Formula & Symmetry & Case & Functional & Remark & Formation energy [eV/atom] \\
\hline
trigonal SnNiAuAg & P3m1 & - & r2SCAN meta-GGA & - & 0.20 \\
trigonal PbGe$_3$C$_2$ & P3m1 & - & DFT-LDA & doubtful: it includes the strain energy of another functional's geometry & 0.84 \\
triclinic ZrMgNa$_2$SeS$_3$ & P1 & - & BEEF-vdW & doubtful: it includes the strain energy of another functional's geometry & -1.47 \\
CrRhPtPd & P4mm & - & r2SCAN+rVV10 & doubtful: it includes the strain energy of another functional's geometry & -0.21 \\
tetragonal MnMgGe & P4/nmm & - & WC & doubtful: it includes the strain energy of another functional's geometry & -0.21 \\
tetragonal Y$_2$CuPSe$_2$ & I$\bar{4}$m2 & - & SevenNet-0 (machine-learned potential) & - & -1.03 \\
stannite ZnCu$_2$GeTe$_4$ & - & - & vdW-DF-cx & - & -0.01 \\
rhombohedral Al$_2$Nb$_5$C$_2$N & R$\bar{3}$m & - & PET-OMat-S (machine-learned potential) & - & -0.61 \\
Pd8CuNiIn6 & I4/mmm & - & SOGGA & doubtful: it includes the strain energy of another functional's geometry & -0.42 \\
tetragonal Al$_4$CuCo$_3$ & P4/mmm & - & r2SCAN meta-GGA & - & -0.46 \\
cubic perovskite NbBaO$_3$ & - & - & RPA@r2SCAN & - & -3.06 \\
MnCo2Al3 & P4/mmm & - & SevenNet-l3i5 (machine-learned potential) & - & -0.53 \\
monoclinic Rb$_3$K$_3$H$_4$Cl$_2$ & C2 & - & r2SCAN meta-GGA & - & -0.91 \\
trigonal TiSn$_2$Se$_6$ & P$\bar{3}$1m & - & r2SCAN+rVV10 & - & -0.66 \\
monoclinic TaYS$_4$ & P2/m & - & HSE06+D3(BJ) & - & -1.62 \\
trigonal PtSnHfSe$_6$ & P3m1 & - & HSE06+D3(BJ) & doubtful: it includes the strain energy of another functional's geometry & -0.80 \\
trigonal MoNb$_2$Ta$_3$C$_6$ & P3m1 & - & r2SCAN meta-GGA & - & -0.58 \\
cubic RhCoTa$_4$ & F$\bar{4}$3m & - & DFT-LDA & not the ground state; doubtful: it includes the strain energy of another functional's geometry & 0.52 \\
monoclinic Al$_5$IrCoTa & P2 & P2 configuration & HSE06 hybrid DFT & doubtful: it includes the strain energy of another functional's geometry & -0.35 \\
trigonal Al$_5$Ag$_4$Ni & P3m1 & - & GGA-PBEsol & - & -0.12 \\
rhombohedral AgHfF$_6$ & R$\bar{3}$ & - & SevenNet-0 (machine-learned potential) & - & -2.75 \\
tetragonal Sn$_3$AlY$_{12}$ & P4/mmm & - & MACE-MPA-0 (machine-learned potential) & - & -0.37 \\
SrAg2Te2 & C2/c & - & GGA-PBEsol & - & -0.63 \\
triclinic C$_{16}$H$_{20}$Te$_2$ & P$\bar{1}$ & - & r2SCAN+rVV10 & - & -0.05 \\